bare Ru(0001), reaction HfCl4 → HfCl3* + Cl* at a full inhibitor layer of hexafluoroacetylacetone (enol) (bound by Hhfac → C5HO2F6* + ½ H2; 2.5 per nm²), 1.57 nm² cell; rev-vdW-DF2//r2SCAN+rVV10 (remark: not checked against measurements; the inhibitors move aside, over an unknown barrier; the top may be a constrained point on the way into the layer); E_TS relative to the separated reactants: 0.34 eV; transition-state destabilization by the inhibitor (positive if raised), inhibited minus uninhibited surface at their respective best sites: 2.67 eV
zinc monoxide, substitutional carbon impurity at the oxygen site, charge -1, spin 1/2, about C1 symmetry, nucleus: Zn with 1 C at 1.97 Å and 3 O at 2.00 to 2.04 Å, 1.97 Å from the atom with the most spin; r2SCAN on HSE06 geometries; ⁶⁷Zn quadrupolar coupling constant C_Q: -15.3 MHz; site spin magnetisation (Voronoi-cell integration): 0.055 electrons
Ba-substituted perovskite SrTiO₃ (3 Ba on Sr sites per 4 formula units), lowest arrangement found, (111) film at 0% biaxial strain, space group Pm; PBEsol (remark: not checked against measurements; for one orientation of the dopants); lowest Γ-point optical phonon frequency (20-atom cell, no LO-TO splitting): 93 cm⁻¹; frequency of the highest zone-center optical mode (20 atoms per cell, no LO/TO splitting): 782 cm⁻¹
bixbyite yttrium(III) oxide, oxygen monovacancy, spin magnetic moments of 0 and 1 μB in charge states +2 and +1, respectively; DD-r2SCAN (remark: the host also self-traps holes; such values missed their lab check); emission linewidth at 0 K for hole capture by the +1 charge state: 0.50 eV
4H-carborundum, germanium-vacancy pair (Ge(Si)–V(C)), 4H polytype, charge +1, spin 1/2, on the hexagonal site of Si and the quasi-cubic site of C, about Cs symmetry, nucleus: Ge with 3 C at 1.95 to 2.01 Å, part of the defect, 3.12 Å from the atom with the most spin; r2SCAN on HSE06 geometries; C_Q(⁷³Ge): -40.7 MHz; site spin magnetisation (Voronoi-cell integration): 0.141 electrons
YF₃(010), reaction Y* + 3 F* + 2 Hacac(g) → Y vacancy + YF(acac)2(g) + 2 HF(g) at a top Y atom (originally bonded to 8 F), 1.66 nm² surface cell; rev-vdW-DF2//r2SCAN+rVV10 (remark: r2SCAN+rVV10 missed its lab check on which materials etch); overall ΔE per removed atom: 4.55 eV
m-hafnium dioxide, interstitial silver (Agᵢ) diffusion, path: the lowest for long-range travel within one plane, charge +2; r²SCAN (remark: a rival form or path lies close; the supercell may bias an open shell's anisotropy; not checked against measurements); migration energy E_m at ΔV/V_0 = -1.5% (hydrostatic): 2.979 eV; migration energy E_m at ΔV/V_0 = +1.5% (hydrostatic): 2.786 eV; migration energy at -2% biaxial strain in the (001) plane: 3.225 eV; migration energy at +2% biaxial strain in the (001) plane: 2.518 eV; hopping barrier at ε = -1% under uniaxial stress σ ∥ [100]: 2.897 eV; hopping barrier at ε = +1% under uniaxial stress σ ∥ [100]: 2.865 eV
O vacancy near the SiO₂/4H-SiC(11-20) interface, distance to interface 2 = 1.7 Å, in a-SiO₂, Si coordination number 2; TASK (remark: one site in one model; the defect moves or rebonds away from this site; the same calculation in HSE06 missed its lab check); effective correlation energy U_eff at charge state +1: -0.16 eV; effective correlation energy U_eff at charge state 0: 2.56 eV
the aqueous equilibrium [Au(H2O)2]⁺ + SO4²⁻ ⇌ [Au(SO4)(H2O)]⁻ + H2O, ligand, in any protonation state: sulfate; ωB97M-V/SMD//B3LYP-D4 with no outer waters (remark: this method missed its lab check; the method's mean absolute error on like measurements is 8.1 log units); lg K for complex formation at 25 °C: 8.9; standard Gibbs free energy change for the reaction at 25 °C: -50.6 kJ/mol
NiSi [Pnma], H migration by the interstitial mechanism, no tunneling, in the fastest direction, along [010]; r2SCAN + harmonic transition-state theory (remark: not checked against measurements); log₁₀[D(100 °C)/(m² s⁻¹)]: -10.4; log₁₀[D(400 °C)/(m² s⁻¹)]: -8.4; log₁₀[D(800 °C)/(m² s⁻¹)]: -7.5; Arrhenius activation energy E_a of diffusion at 400 °C: 0.32 eV; log10 D_0 (D_0 in m²/s, T = 400 °C): -6.0
a-InGaZnO (In:Ga:Zn = 1:2:1), O atom (bonded to 1 In, 1 Ga and 1 Zn at 1.82 to 2.09 Å), quenched, defect-free, sample ID 3; r²SCAN (remark: such values missed their lab check; a learned potential made the glass); oxygen-17 quadrupolar coupling C_Q: 5.92 MHz; electric-field-gradient (EFG) asymmetry η: 0.51
gallium monoarsenide, copper-vacancy pair (Cu(Ga)–V(As)), global-minimum configuration found for each charge state; HSE06; E_f(strained) − E_f(unstrained) for q = -1 at E_F = E_VBM, hydrostatic ΔV/V_0 = -1.5%: -106 meV; E_f(strained) − E_f(unstrained) for q = -1 at E_F = E_VBM, hydrostatic ΔV/V_0 = +1.5%: 84 meV; formation energy relative to the unstrained crystal at -2% biaxial strain in the (001) plane, most stable orientation, defect charge -1, Fermi energy at the valence band edge: -412 meV; formation energy relative to the unstrained crystal at +2% biaxial strain in the (001) plane, most stable orientation, defect charge -1, Fermi energy at the valence band edge: -104 meV; change in defect formation energy at -1% strain under uniaxial stress along [110] for charge state -1, most favorable orientation, Fermi level at the VBM: -177 meV; change in defect formation energy at +1% strain under uniaxial stress along [110] for charge state -1, most favorable orientation, Fermi level at the VBM: -32 meV
gas-phase dissociation TaF5(CO)⁺ (rearranged) → TaF5 + CO⁺; ωB97M-V//ωB97X-D3(BJ) (remark: not checked against measurements); E_diss at 0 K: 3.08 eV
the gas-phase dissociative electron attachment e⁻ + IrH(PF3) → Ir(PF3) + H⁻; r2SCAN-D4//ωB97X-D3(BJ) (remark: not checked against measurements; includes a large, rough spin-orbit shift); thermodynamic threshold energy at 0 K: 2.13 eV
gas-phase dissociative electron attachment e⁻ + AgCl(CNMe) → AgCl + CNMe⁻ (as loosely held pieces), CNMe: methyl isocyanide; CCSD(T)//ωB97X-D3(BJ) (remark: not checked against measurements); thermodynamic threshold energy at 0 K: 1.87 eV
a-InGaZnO (In:Ga:Zn = 4:2:3), In atom (bonded to 5 O; 2.33 Å from the defect) at interstitial H (charge -1; as a hydroxyl; nearest metals In at 2.3 Å, In at 2.5 Å, Zn at 2.5 Å, In at 2.6 Å and In at 2.8 Å); LAK on r2SCAN geometries (remark: such values missed their lab check, which had only other elements; a learned potential made the glass; metals trap two of the electrons, and in HSE06 such forms are almost never as stable as charge +1; the sign means little, as η is near 1); indium-115 quadrupolar coupling C_Q: 237 MHz
gaseous OCHCHCO, 10 Pa partial pressure, N₂ buffer gas at 100 Pa; unimolecular rate theory on r2SCAN-D4//PBE0-D3(BJ) (remark: the same calculation in ωB97M-V missed its lab check on main-group rates; faster routes may be missing; the fastest channel needs a change of spin, so may be far slower; a species has a lower, rearranged form); log10 of the upper limit to the total single-step unimolecular decomposition rate in s⁻¹ at 100 °C: -29.3; log10 of the upper limit to the total single-step unimolecular decomposition rate in s⁻¹ at 200 °C: -19.7; log10 of the upper limit to the total single-step unimolecular decomposition rate in s⁻¹ at 300 °C: -13.6; log10 of the upper limit to the total single-step unimolecular decomposition rate in s⁻¹ at 400 °C: -9.4; lower-limit temperature for total one-step unimolecular decomposition at 0.01 s⁻¹: 710 °C
gas-phase protolysis Pt(CH3)3Cp + HCOOH → Pt(HCOO)(CH3)2Cp + CH4; ωB97X-D3(BJ); entropy of activation at 298 K with respect to the free reactants (singlet channel, 1 bar standard state): -190.4 J/(mol K); ΔE_ZPE (singlet TS minus separated reactants): -8.6 kJ/mol
H adatom on acetylacetonate-covered Ir(111) (1.9 ligands nm⁻²), 1.61 nm² cell, acac: acetylacetonate; optB88-vdW//rev-vdW-DF2 (remark: the same calculation in rev-vdW-DF2 missed its lab check on clean surfaces); ΔE_form, H₂(g) reference: -0.45 eV
t-Hf₀.₅Zr₀.₅O₂ (101) slab in vacuum (P42/nmc, 6 cation layers), indexed on a 3.6 × 3.6 × 5.2 Å cell, Hf and Zr in alternate planes, bare, doped with 1 Sr for Hf and 1 O vacancy per 45 Å² cell, dopants in the outermost cation layer; r2SCAN+rVV10 (remark: not checked against measurements; the doped film is only metastable; the k-mesh can miss a band edge); ionisation potential of the dopant-side surface: 6.35 eV; VBM depth below the far-side vacuum level: 6.64 eV; electron affinity χ on the dopant side: 2.48 eV; electron affinity of the far surface: 2.77 eV; theoretical energy gap (counting any surface states): 3.87 eV
the gas-phase reaction GeMe2Cl2 → GeMeCl2 + Me; PBE0-D3(BJ); Ge-C bond length to the leaving ligand in the reactant: 1.927 Å; Σ(Wiberg-Mayer bond orders) to the leaving ligand: 0.90; relaxed force constant of the cleaved bond, before cleavage: 274 N/m; Bader charge of the leaving ligand in the reactant: -0.30 e; D_e (frozen fragment geometries): 367 kJ/mol
the gas-phase dissociation InHEt2⁺ → InEt2⁺ + H; ωB97M-V//ωB97X-D3(BJ) (remark: not checked against measurements); E_diss at 0 K: 0.92 eV
a-Si₃N₄ with 4.3 NH₂ sites and 4.3 NH sites per nm² of surface, C atom (in a molecule with no bond to the surface; bonded to H and 2 O) of intact adsorbed HCOOH, surface coverage 0.86 nm⁻²; HSE06 ΔSCF on r2SCAN+rVV10 geometries (remark: not checked against measurements; one small patch, and a learned potential made the glass; the surface is metastable, as it has a lower form; less sure, as electrons probably drifted into a level that the hole pulls down); C 1s binding energy shift vs. gaseous HCOOH (reference C bonded to H and 2 O): -2.77 eV
electron-attachment-induced cleavage of vapor-phase LuCl₂ into neutral LuCl and the atomic chlorine anion; PBE0-D3(BJ)//ωB97X-D3(BJ) (remark: not checked against measurements); thermodynamic threshold energy at 0 K: 1.03 eV
Mo(110) with half a monolayer of O adsorbed at three-fold hollows in a (2×1) pattern, As atom (in AsH; bonded to H, and to 3 Mo of the surface) of reacted AsH3 (split into AsH (on Mo) and 2 × H (on Mo)), surface coverage 0.89 nm⁻²; RPBE ΔSCF on r2SCAN+rVV10 geometries (remark: not checked against measurements; other products may be lower); ΔBE(As 3d5/2) vs. As bonded to 3 H in gas-phase AsH₃, after adding the work function Φ of the adsorbate-free surface: -3.57 eV
elemental tantalum [Im-3m], vacancy-mediated migration of aluminum, substitutional on the Ta site, paired with V_Ta; r²SCAN (remark: this method missed its lab check on differences between solutes); Q with thermal equilibrium vacancies: 3.72 eV; activation energy for diffusion with a frozen-in vacancy concentration: 0.55 eV
moly disilicide [I4/mmm], substitutional zinc impurity at the molybdenum site; r²SCAN; Bader charge on Zn: 0.32 e; μ(Zn): 0.0 μB; relaxation volume: 3.1 Å^3; shortest Zn-Si interatomic distance: 2.66 Å; shortest Zn-Mo interatomic distance: 3.19 Å
amorphous Ga₂O₃, Ga atom (neighbours O at 1.78, 1.80, 1.84 and 1.88 Å; nearest metal Ga at 3.01 Å; 2.28 Å from the defect) at an O vacancy (charge +1; the missing O was bonded to 3 Ga; nearest metals Ga at 1.5 Å, Ga at 1.8 Å, Ga at 2.3 Å, Ga at 3.2 Å and Ga at 3.3 Å); r²SCAN (remark: a learned potential made the glass; this form is never the stable one in HSE06); integrated s spin density within the atom's PAW sphere: -0.002 electrons; n_p↑ − n_p↓ within the atomic PAW sphere: -0.004 electrons; l = 2 spin population in the atom's PAW augmentation sphere: 0.000 electrons
wurtzite AlN with 16.7% Sb on the cation sublattice, zero stress, one Al₄₀Sb₈N₄₈ special quasirandom structure (SQS), single-domain; r2SCAN+rVV10 (remark: not checked against measurements); piezoelectric coefficient e33: 0.90 C/m2; piezoelectric coefficient e31: -0.12 C/m2; piezoelectric coefficient e15: -0.11 C/m2; effective e31 of a clamped film: -0.38 C/m2
Mn diffusion along the coincidence interface of Cu(111) with N-terminated TiN(111), matched at 4:3 surface cells, rotated by 30°, TiN strained by -2.4% and -2.4%; PBEsol (remark: the same calculation in r2SCAN missed its lab check; an idealized interface); migration energy of the Mn–vacancy pair on Cu sites along [-101]: 1.06 eV; migration energy of the Mn–vacancy pair on Cu sites along [1-21]: 1.06 eV
decomposition of chemisorbed or physisorbed CH₃NH₂ to surface-bound CH₂NH₂ and H on Co/Si-terminated CoSi(100); harmonic transition-state theory on r2SCAN+rVV10//rev-vdW-DF2 (remark: the same calculation in rev-vdW-DF2 missed its lab check on barriers; the slab's lower magnetic state isn't used); lg(k_fwd/s⁻¹) at 200 °C: 2.1; lg(k_fwd/s⁻¹) at 300 °C: 3.9; lg(k_fwd/s⁻¹) at 400 °C: 5.1; log10 of the reverse rate constant in s⁻¹ at 300 °C, per site at unit coverages: 6.9; log10 of the reactive sticking coefficient at 300 °C: -0.1
gas-phase DI channel e⁻ + PHBr₂ → 2e⁻ + PBr₂⁺ + H; r2SCAN-D4//ωB97X-D3(BJ) (remark: not checked against measurements); thermodynamic threshold energy at 0 K: 11.35 eV